Relaxed structures from a DFT study of a free-standing (100) film of 6 cation layers cut from antipolar orthorhombic (Pbca) Hf0.5Zr0.5O2; indexed on a 10.0 × 5.2 × 5.1 Å cell, Hf and Zr in alternate planes, with 1 × (O replaced by 2 Cl) on each face per 27 Å² cell

They can include metastable forms, forms that only their symmetry keeps from distorting, and reference structures, such as a clean host or a free molecule. Many lattices were held, and may come from another functional. Learned potentials proposed many of the starting structures, and made any amorphous part.

A film (4 Cl, 6 Hf, 22 O and 6 Zr atoms), relaxed in r2SCAN+rVV10:
38
Lattice="5.0634 0 0 0 5.2385 0 0 0 30.1" pbc="T T F"
Cl 2.437 1.031 6.992
Cl 4.774 4.218 7.089
O 2.157 3.499 8.032
Zr 3.69 2.756 8.844
Hf 1.373 5.044 8.887
O 0.036 1.322 9.737
O 2.566 1.205 9.893
O 0.017 3.889 10.1
O 2.571 3.935 10.392
Zr 3.874 0.158 11.237
Hf 1.281 2.424 11.152
O 0.678 0.671 12.144
O 3.182 1.958 12.157
O 0.641 3.308 12.875
O 3.204 4.602 13.003
Zr 3.824 2.777 13.896
Hf 1.306 5.037 13.893
O 0.017 1.23 14.813
O 2.512 1.348 14.839
O 2.537 3.849 15.291
O 0.042 3.967 15.264
Zr 3.793 0.157 16.207
Hf 1.249 2.418 16.21
O 4.413 1.983 17.1
O 1.914 0.689 17.228
O 4.436 4.577 17.946
O 1.877 3.291 17.959
Zr 3.744 2.777 18.867
Hf 1.273 5.044 18.951
O 5.046 1.316 19.712
O 2.536 1.271 20.004
O 5.052 3.825 20.21
O 2.518 3.943 20.366
Hf 1.181 2.425 21.215
Zr 3.928 0.137 21.261
O 0.393 0.885 22.076
Cl 2.84 1.599 23.015
Cl 0.11 3.653 23.108

A film (4 Cl, 6 Hf, 22 O and 6 Zr atoms), relaxed in r2SCAN+rVV10:
38
Lattice="5.0634 0 0 0 5.2385 0 0 0 30" pbc="T T F"
Cl 0.171 1.569 6.979
Cl 2.247 3.887 6.983
O 4.682 4.335 7.975
Zr 3.912 2.813 8.774
Hf 1.158 5.105 8.848
O 2.531 1.27 9.683
O 0.02 1.399 9.847
O 2.523 3.938 10.044
O 0.048 3.916 10.335
Zr 3.795 0.176 11.11
Hf 1.329 2.443 11.17
O 0.673 0.685 12.125
O 3.196 1.985 12.059
O 0.69 3.281 12.923
O 3.169 4.588 12.862
Zr 3.839 2.796 13.83
Hf 1.299 5.061 13.852
O 0.002 1.249 14.787
O 2.534 1.367 14.757
O 2.56 3.868 15.211
O 0.028 3.986 15.241
Hf 1.264 2.441 16.146
Zr 3.787 0.177 16.168
O 1.872 0.662 17.075
O 4.457 1.968 17.136
O 1.89 3.303 17.873
O 4.43 4.604 17.94
Hf 1.234 5.062 18.828
Zr 3.831 2.794 18.889
O 2.514 1.295 19.662
O 0.04 1.319 19.955
O 2.543 4.018 20.151
O 0.032 3.89 20.316
Hf 1.405 2.486 21.15
Zr 3.714 0.193 21.225
O 2.949 1.72 22.019
Cl 0.318 1.27 23.017
Cl 2.395 4.19 23.021

A film (4 Cl, 6 Hf, 22 O and 6 Zr atoms), relaxed in r2SCAN+rVV10:
38
Lattice="5.0634 0 0 0 5.2385 0 0 0 30.1" pbc="T T F"
Cl 2.448 1.048 7.009
Cl 4.785 4.234 7.107
O 2.17 3.516 8.045
Zr 3.698 2.77 8.861
Hf 1.383 5.058 8.904
O 0.047 1.338 9.757
O 2.575 1.22 9.909
O 0.028 3.904 10.118
O 2.581 3.949 10.407
Hf 1.291 2.439 11.17
Zr 3.884 0.171 11.255
O 0.687 0.69 12.172
O 3.193 1.975 12.166
O 0.654 3.325 12.898
O 3.212 4.618 13.017
Zr 3.836 2.79 13.903
Hf 1.313 5.051 13.923
O 0.015 1.242 14.844
O 2.534 1.361 14.844
O 2.553 3.854 15.295
O 0.045 3.972 15.299
Zr 3.794 0.162 16.228
Hf 1.266 2.424 16.228
O 1.879 0.643 17.151
O 4.457 1.951 17.203
O 1.892 3.283 17.954
O 4.435 4.585 18.002
Hf 1.236 5.046 18.9
Zr 3.834 2.78 18.96
O 2.518 1.279 19.737
O 0.041 1.302 20.025
O 2.547 4.002 20.224
O 0.034 3.873 20.386
Hf 1.407 2.469 21.219
Zr 3.715 0.177 21.3
O 2.946 1.7 22.096
Cl 0.317 1.254 23.087
Cl 2.391 4.171 23.091
